Calculated properties

Crystal	Space group	Theory	Softest optical mode frequency at q = 0 (negative if unstable) [cm-1]
GeSb2SeTe3	Imm2	PET-MAD-S 1.6 (machine-learned potential)	-98.32